Calculated properties

At the HSE level, orthorhombic molybdenum indium gallium oxide Mo2InGaO8 (space group Imm2) shows a net magnetic moment μ of 0.2 μ_B/atom.

According to WC, trigonal gold chromium oxide Au2CrO2 (space group P-3m1) (+1% biaxial strain in the (0001) plane, other dimensions held) (remark: doubtful: the k-mesh, or the interpolation on it, may be too coarse) has a net magnetic moment μ of 0.5 μ_B/atom.

At the DFT-LDA level, L12 Fe3Pt (space group Pm-3m) (+3% biaxial strain in the (111) plane, other dimensions held) shows a net magnetic moment μ of 1.2 μ_B/atom. Experimentally, unstrained Fe3Pt (Cu3Au (L1_2) type, ordered, Pm-3m) has a saturation moment per atom of 2.2 μB (extrapolated to 0 K, magnetization).

According to r2SCAN+D3(BJ), ZrVI6 (space group P-31m) (at 8 GPa) (remark: not the ground state) has a net magnetic moment μ of 0.4 μ_B/atom.

According to SCAN+rVV10, SrMn2Sn2 (space group I4/mmm) has a net magnetic moment μ of 0.0 μ_B/atom.

According to r²SCAN, tetragonal zirconium vanadium nitride ZrV2N3 (space group P4/mmm) has a net magnetic moment μ of 0.6 μ_B/atom.

According to PBEsol+SOC, TaTiNi2Ge4 (space group P4mm) (at 10 GPa) has a net magnetic moment μ of 0.1 μ_B/atom.

At the optB88-vdW level, tetragonal Cu2MnSiSe4 (space group I-42m) shows a net magnetic moment μ of 0.6 μ_B/atom.

According to TPSS, MnFe7 (space group Fm-3m) has a net magnetic moment μ of 2.7 μ_B/atom.

According to WC, cubic potassium sodium copper fluoride K2NaCuF6 (space group Fm-3m) has a net magnetic moment μ of 0.2 μ_B/atom.

According to GGA-PBEsol, Co4CuAgAl2 (space group Cmmm) (+3% biaxial strain in the (001) plane) has a net magnetic moment μ of 0.6 μ_B/atom.

According to GGA-PBEsol, tetragonal silver iron selenide AgFeSe2 (space group I-42d) (on the lattice of AgFeS2) has a net magnetic moment μ of 0.0 μ_B/atom.

According to LDA+U, trigonal Ce2O2S (space group P-3m1) has a net magnetic moment μ of 0.4 μ_B/atom.

At the GGA-PBEsol level, orthorhombic intermetallic Mn2Co3Al (space group Cmmm) (+2.25% biaxial strain in the (100) plane, other dimensions held) shows a net magnetic moment μ of 1.3 μ_B/atom.

At the r²SCAN level, NaCl-type chromium monocarbide (+0.8% biaxial strain in the (110) plane) shows a net magnetic moment μ of 0.9 μ_B/atom.

According to GGA-PBEsol, Ba2SrMn2O8 (space group R-3m) (+1.5% biaxial strain in the (0001) plane) has a net magnetic moment μ of 0.3 μ_B/atom.